willemite-II silicon nitride in I-43d
functional: GFN1-xTB (tight binding)
mean electron effective mass: 0.68 m_e
observed: Si3N4 (amorphous): electron mass = 0.5 m_e (film, approximate value)

monoclinic FePt3B4 in Pm
functional: PET-OMat-S (machine-learned potential)
shear modulus (Hill average): 52.82 GPa
Young's modulus (Hill average): 147.7 GPa

MgSnBr6, sheet
functional: LDA+U
ionization energy: 7.32 eV

tetragonal TiNb2N3 in I4/mmm
functional: LDA
density of states within about 0.2 eV of the Fermi level: 0.471 states/eV per atom

tetragonal InGa2AsSb2 in I-4m2, +0.5% uniaxial strain along [100]
functional: SevenNet-l3i5+D3(BJ) (machine-learned potential)
energy relative to the unstrained cell: 0.105 meV/atom
uniaxial stress, positive in tension: 0.232 GPa

L21 AuCuZn2, +2% uniaxial strain along [111], other dimensions held
functional: PBE
density of states within about 0.2 eV of the Fermi level: 0.249 states/eV per atom
mean Fermi velocity: 13.49 10⁵ m/s

GaAl2Cl9 in P-3m1
functional: revPBE+D3(BJ)
remark: doubtful
density of states within about 0.4 eV of the Fermi level: 0.098 states/eV per atom

trigonal Mo4S3Se3Te2 in P3m1, +0.8% biaxial strain in the (0001) plane
functional: r2SCAN
calculated band gap: 0.17 eV